DFT results

Within r²SCAN+U, LiMnNp2O8 (Cmmm) is found to have an absolute local spin moment on Mn including SOC of 3.29 μ_B and an absolute local spin moment on Np including SOC of 0.92 μ_B.